DFT results

[r²SCAN+rVV10] potassium chromate (K₂CrO₄) [Pnma]: crystallographic density Dx = 2.88 g/cc, energy above the convex hull of competing phases = -169 meV/atom, atomization energy per atom = 4.61 eV/atom; vs lab value: density 2.73 g/cm³ (tarapacaite)
[HSE06] Lu2O2S [P-3m1]: total magnetic moment per atom = 0.00 μB per atom